compound & space group & case & theory & N-site substitutional solution enthalpy of C [eV] & ΔH$_{sol}$(C on N site) at saturation [eV] & ΔV per C-for-N substitution [Å^3] \\
\hline
delta′-NbN & P6$_{3}$/mmc, no. 194 & dilute C solute & r2SCAN & -0.72 & 0.03 & 0.8 \\
TiNbN2 & P4/mmm & dilute C solute & r2SCAN & -1.24 & -0.43 & 1.5 \\
Hf$_{2}$AlN MAX phase & - & dilute C solute & r2SCAN & -2.03 & -0.03 & 2.2 \\